At the r²SCAN+rVV10//rev-vdW-DF2 level, CH₃C(C)CCH₃(ads) → CH₃C(C)CCH₂(ads) + H(ads) on the Ru(0001) surface (remark: the same calculation in rev-vdW-DF2 missed its lab check) shows an activation barrier from the adsorbed reactant of 0.35 eV.
At the optB88-vdW//rev-vdW-DF2 level, the decomposition of adsorbed cyclo[C(CH)CCHCHCH] to adsorbed cyclo[C(CH)CCCHCH] and adsorbed H on Si-terminated IrSi(011) (cell axes b < a < c) (remark: the same calculation in rev-vdW-DF2 missed its lab check) shows an activation barrier from the adsorbed reactant of 1.20 eV.
According to RPBE//rev-vdW-DF2, SiH₂F(ads) → SiHF(ads) + H(ads) on the Ir(211) surface (remark: a pose with a barely broken bond is lower; the saddle is mainly another motion than the bond's breaking) has an activation barrier from the adsorbed reactant of 0.11 eV.
At the optB88-vdW//rev-vdW-DF2 level, CH₃CHCH* → CH₃CCH* + H* on the Mo/N-terminated β-Mo₂N(001) surface (remark: the same calculation in rev-vdW-DF2 missed its lab check) shows an activation barrier from the adsorbed reactant of 0.33 eV.
At the optB88-vdW//rev-vdW-DF2 level, MoF₃(ads) → MoF₂(ads) + F(ads) on the Mo(110) surface (remark: the same calculation in rev-vdW-DF2 missed its lab check) shows an activation barrier from the adsorbed reactant of 0.33 eV.
According to RPBE//rev-vdW-DF2, the reaction C2H2* → CHC* + H* on Rh(111) precovered with 4.0 CH3C per nm² (1.01 nm² cell) has an activation barrier from the adsorbed reactant of 1.05 eV, a reverse activation barrier from the separately adsorbed products of 0.70 eV and an energy of the transition state less that on the clean surface, both relative to the gas of 0.26 eV.
At the r²SCAN+rVV10//rev-vdW-DF2 level, the MoSi₂(110) surface step SiHF(a) → SiH(a) + F(a) (tetragonal phase, Mo/Si-terminated) (remark: the same calculation in rev-vdW-DF2 missed its lab check) shows an activation barrier from the adsorbed reactant of 0.90 eV.
According to r²SCAN+rVV10//rev-vdW-DF2, the reaction Ti(N(CH3)2)(Cp)* → Ti(Cp)* + N(CH3)2* on Si/Ti-terminated C54-TiSi2(131) (axes a < b < c) (remark: the same calculation in rev-vdW-DF2 missed its lab check) has an activation barrier from the adsorbed reactant of 1.46 eV.
At the RPBE//rev-vdW-DF2 level, breakdown of CHOH already adsorbed on copper (111) into CH* and OH* shows an activation barrier from the adsorbed reactant of 1.18 eV.
At the optB88-vdW//rev-vdW-DF2 level, the reaction C5H6* → C5H5* + H* on the Si-terminated NbSi₂(101̄2) surface (remark: the same calculation in rev-vdW-DF2 missed its lab check; the surface itself rearranges) shows an activation barrier from the adsorbed reactant of 1.02 eV and an energy of the transition state relative to the gas-phase reactant of -0.32 eV.
At the RPBE//rev-vdW-DF2 level, the reaction Ti(N(CH3)2)(Cp)* → Ti(Cp)* + N(CH3)2* on N/Ti-terminated TiN(100) (remark: the saddle has no imaginary mode on a rigid slab) shows an activation barrier from the adsorbed reactant of 1.51 eV.
At the optB88-vdW//rev-vdW-DF2 level, C₂H₄_ad → 2 CH₂_ad on Al/Co-terminated CoAl(110) (remark: the same calculation in rev-vdW-DF2 missed its lab check; the program warned about an electronic state) shows an activation barrier from the adsorbed reactant of 1.26 eV and an energy of the transition state relative to the gas-phase reactant of 0.02 eV.
At the rev-vdW-DF2 level, Ta(HF)(NH)F₃* → Ta(NH)F₃* + HF* on the N-terminated ε-TaN(101̄1) surface (remark: this method missed its lab check; a reactant or product has no intact minimum) shows an activation barrier from the adsorbed reactant of 0.74 eV.